DFT results

KTlGa2Te3 (C2/m, No. 12) by Boltzmann equation in r²SCAN+rVV10 → ratio of coherence conductivity κc to total lattice thermal conductivity κL at 300 K (BTE with the r2SCAN functional) 25.98 %, anisotropy factor κ_lat(max)/κ_lat(min) at T = 300 K from the BTE with the r2SCAN meta-GGA 1.76, 300 K lattice thermal conductivity (LTC) in the lowest-κ direction from r2SCAN Boltzmann transport calculations 0.40 W/(m K), mean ratio of phonon line width to phonon frequency at 300 K (DFT-BTE, r2SCAN) 5.31 %, average lattice thermal conductivity at 300 K (r2SCAN+rVV10) 0.53 W/(m K)